DFT results

4H-SiC, complex formed by C-site Cl and Si-site vanadium, on the hexagonal site of C and the hexagonal site of Si, net spin 2 μB at charge 0 and 3 μB at charge -1, in a metastable form at charge 0 by HSE (remark: the spin is unsure; depends on the cell's size; such values missed their lab check) → spectral width of the emission at T = 0 K (h⁺ capture, initial q = -1) 0.45 eV